reaction CuI* + Si(CH3)3* → Cu* + SiI(CH3)3* on Cu(111) by rev-vdW-DF2 (remark: close to its periodic image, so may depend on the cell's size; the saddle is only one stage's, and another may be higher; DFT didn't follow the whole path) => Cu-I distance in the transition state (breaking bond) 2.71 Å, I-Si distance in the transition state (forming bond) 3.03 Å, magnitude of the transition state's imaginary frequency (rigid slab) 112 cm-1, net Bader charge on the adsorbate in the transition state -0.01 e, zero-point correction to the forward barrier -0.01 eV
*AlI₂ + *CuI → *AlI₃ + *Cu on Al-terminated θ-phase CuAl₂(001) by rev-vdW-DF2 (remark: the saddle is only one stage's, and another may be higher; DFT didn't follow the whole path) => Cu-I distance in the transition state (breaking bond) 3.63 Å, Al-I distance in the transition state (forming bond) 2.58 Å, magnitude of the transition state's imaginary frequency (rigid slab) 18 cm-1, net Bader charge on the adsorbate in the transition state -1.87 e, zero-point correction to the forward barrier -0.01 eV